1. am-InGaZnO4, O atom (neighbours Ga at 1.91 Å (which has 5 O), Zn at 2.01 Å (4 O), In at 2.17 Å (5 O), In at 2.21 Å (5 O); 2.6 Å from the defect) at an O vacancy (charge +2; the missing O was bonded to 2 In, 1 Ga and 1 Zn; nearest metals In at 2.3 Å, Zn at 2.4 Å, In at 2.5 Å, Ga at 2.8 Å and Zn at 3.3 Å): r2SCAN with a full core hole (remark: such values missed their lab check; a learned potential made the glass) O K-edge absorption onset shift relative to the same atom without the defect 0.04 eV, shift in the center of gravity of the O K-edge absorption relative to the same atom without the defect -0.17 eV